DFT results

* wurtzite gallium(III) nitride, F-Mg pair (F_N–Mg_Ga), charge 0, spin 1/2, about C1 symmetry, nucleus: Ga with 4 N at 1.94 to 1.95 Å, 3.14 Å from the atom with the most spin: r2SCAN on HSE06 geometries (remark: this charge is never the stable one; the isotropic part lacks core polarization; in a test radical the isotropic part was over 25% off the all-electron value) Fermi contact term for ⁶⁹Ga 81.8 MHz, axial hyperfine coupling constant b of ⁶⁹Ga (with A∥ = a + 2b) 3.50 MHz